Calculated properties

Task: estimate the transition-state theory on ωB97M-V//r²SCAN+rVV10 result for the reaction O-[C3H9Si]* + HfCpCl3 → O-Hf(C5H5)Cl2* + [C3H9Si]Cl (HfCpCl3 = trichloro(cyclopentadienyl)hafnium) at a full inhibitor layer of (dimethylamino)trimethylsilane (bound by SiMe3(NMe2) + H* → SiC3H9* + C2H7N; 2.5 per nm²) on amorphous HfO2 with 6.7 OH per nm² (1.19 nm² cell, gas at 10 Pa) (remark: not checked against measurements; one patch of a glass that a learned potential made; with estimated vibrations).
Answer: log10 of the site-normalized net reaction rate in s⁻¹ at 150 °C, with competing channels neglected -19.4, log10 of the site-normalized net reaction rate in s⁻¹ at 250 °C, with competing channels neglected -16.3 and log10 of the site-normalized net reaction rate in s⁻¹ at 350 °C, with competing channels neglected -14.2